{"formula": "r-boron nitride", "case": "(0001) plane strained biaxially by +0.75%", "experiment": "BN (zincblende, F-43m): electron mobility = 200 cm²/(V s) (n-type, highest achieved, donor density 6e16 cm-3); unstrained BN (cubic, F-43m): hole mobility = 500 cm²/(V s) (300 K)", "xc": "PBEsol on HSE06 bands + SOC", "electron mobility μe normal to the strain plane at 300 K [cm²/Vs]": 172.5, "direction-averaged hole drift mobility at 300 K [cm²/Vs]": 137.6, "average hole mobility in the strained plane at 300 K [cm²/Vs]": 192.5, "hole mobility perpendicular to the strained plane at 300 K [cm²/Vs]": 27.77}
{"formula": "CuRh3Al4", "sg": "Pmmm", "xc": "TM", "enthalpy of formation [eV atom⁻¹]": -0.8}
{"formula": "Sr5Ca3N4Se", "sg": "Cm", "xc": "PET-OMat-S (machine-learned potential)", "Debye characteristic temperature from elastic data [K]": 254.4}
{"formula": "SrCuSF", "sg": "P4/nmm", "xc": "PBEsol", "elastic stiffness constant C33 [GPa]": 105.5, "elastic stiffness constant C44 [GPa]": 44.07, "VRH Poisson's ratio": 0.286, "longitudinal sound speed in the polycrystalline material [km/s]": 4.971, "vt (polycrystal) [km/s]": 2.722, "Debye characteristic temperature from elastic data [K]": 356.3}